VSiSb in P4/nmm
functional: DFT (r2SCAN)
density: 6.809 g cm⁻³
⟨dNN⟩: 2.598 Å
a: 3.542 Å
lattice parameter c: 7.805 Å
mean V-site bond distance (CN = 9): 2.687 Å

lead zinc selenide PbZn₃Se₄ in R3m
functional: hybrid DFT (HSE06)
density: 5.639 g cm⁻³
⟨dNN⟩: 2.526 Å
a: 4.085 Å
lattice parameter c: 43.98 Å
mean Pb-site bond distance (CN = 4): 2.942 Å

NaCa₃Zn₂ intermetallic in P4mm
functional: DFT-PBEsol
density: 2.659 g cm⁻³
⟨dNN⟩: 3.112 Å
a: 3.656 Å
lattice parameter c: 12.80 Å
mean Na-site bond distance (CN = 13): 3.548 Å

K₂CuBi intermetallic in Cmcm
functional: DFT (r2SCAN)
density: 4.273 g cm⁻³
⟨dNN⟩: 3.086 Å
a: 10.73 Å
unit cell dimension b: 7.965 Å
lattice parameter c: 6.380 Å
mean K-site bond distance (CN = 15): 3.906 Å

L12 FePt3 in Pm-3m, -1.5% uniaxial strain along [110]
functional: DFT (r2SCAN)
remark: not the ground state
density: 18.19 g cm⁻³
⟨dNN⟩: 2.709 Å
minimum distance from Fe to its nearest neighbors: 2.709 Å
maximum first-shell Fe–neighbour separation r_max: 2.753 Å
average strain perpendicular to the loading direction: 0.492 %
measured: unstrained FePt3 (isoferroplatinum, Pm-3m): density = 18.41 g/cm³ (calculated from X-ray cell)

palladium iridium silicide PdIr₇Si₄ in I4̄2m
functional: DFT-PBEsol
density: 14.79 g cm⁻³
⟨dNN⟩: 2.415 Å
a: 5.598 Å
lattice parameter c: 11.21 Å
avg. 1NN shell distance (Ir site): 2.634 Å

Ta₂W₂Ti intermetallic in C2/m
functional: DFT (r2SCAN)
density: 15.37 g cm⁻³
⟨dNN⟩: 2.776 Å
a: 13.34 Å
unit cell dimension b: 4.541 Å
lattice parameter c: 2.796 Å
∠(a, c) of the conventional cell: 97.48 °

Mo₃Cu intermetallic in P2/m
functional: DFT (r2SCAN)
density: 9.857 g cm⁻³
⟨dNN⟩: 2.619 Å
a: 2.619 Å
unit cell dimension b: 4.412 Å
lattice parameter c: 5.200 Å
∠(a, c) of the conventional cell: 99.77 °

hafnium tin oxide Hf₃SnO₈ in I4̄2m
functional: DFT (r2SCAN)
density: 9.651 g cm⁻³
⟨dNN⟩: 2.029 Å
a: 5.066 Å
lattice parameter c: 10.49 Å
mean interatomic distance between hafnium and its 4 nearest neighbouring atoms: 2.082 Å
mean interatomic distance between tin and its 4 nearest neighbouring atoms: 1.976 Å

BaZn₂GeAl in I4mm
functional: DFT-PBEsol
density: 5.744 g cm⁻³
⟨dNN⟩: 2.765 Å
a: 4.443 Å
lattice parameter c: 10.77 Å
mean Al-site bond distance (CN = 5): 2.608 Å

RbNa₂SbSeS₃ in Cm
functional: DFT (r2SCAN)
density: 3.061 g cm⁻³
⟨dNN⟩: 2.606 Å
a: 8.607 Å
unit cell dimension b: 10.10 Å
lattice parameter c: 6.821 Å
∠(a, c) of the conventional cell: 128.4 °

In₄S₂TeSe₃ in P1
functional: DFT (r2SCAN)
density: 4.855 g cm⁻³
⟨dNN⟩: 2.516 Å
a: 7.109 Å
unit cell dimension b: 7.191 Å
lattice parameter c: 7.224 Å
mean interatomic distance between tellurium and its 3 nearest neighbouring atoms: 2.811 Å